crystal, theory, Hirshfeld charge q(Ti) in the first product [e], bond length d_H-H (new bond in product 2) [Å], Mayer bond order (MBO) of the H–H bond formed in the second product
abstraction reaction Ti(CH3)Cl3 + H → Ti(CH2)Cl3 + H2 in the gas phase, ωB97X-D3(BJ), 0.43, 0.76, 1.00